We ran DFT-PBEsol on interstitial hafnium (Hf$_{\mathrm{i}}$) diffusion in gallium phosphide (GaP) (path: the lowest for long-range travel, charge +4) (remark: not checked against measurements) and found that its lowest principal value of the saddle's elastic dipole less the ground state's orientation average (positive if it expands the crystal) is -7.5 eV, its middle principal value of the saddle's elastic dipole less the ground state's orientation average (positive if it expands the crystal) is 5.1 eV and its highest principal value of the saddle's elastic dipole less the ground state's orientation average (positive if it expands the crystal) is 5.1 eV.